HISS predicts that a C vacancy near the interface of SiO2 on 4H-SiC(11-20) (0.8 Å into the 4H-SiC from interface 2, at a site bonded to 1 O + 3 Si) (remark: one site in one model; a metastable level in HSE06; the defect moves or rebonds away from this site; includes a wider rearrangement of the stack; the same calculation in HSE06 missed its lab check) has an ε(+1/0) − E_VBM, 4H-SiC of 2.45 eV.